Si$_4$GeC$_3$ in #215; DFT-PBE (remark: doubtful: it includes the strain energy of another functional's geometry); mixing energy relative to SiC and SiGe in the F-43m structure: 401.8 meV atom⁻¹
Si$_2$GeC in #115; DFT-PBEsol (remark: doubtful: the cell and its end members may not have kept one structure); mixing energy relative to SiC and SiGe in the F-43m structure: 408.5 meV atom⁻¹
Si4Ge3C in P-43m; PET-OMat-S (machine-learned potential); mixing energy relative to SiC and SiGe in the F-43m structure: 251.9 meV atom⁻¹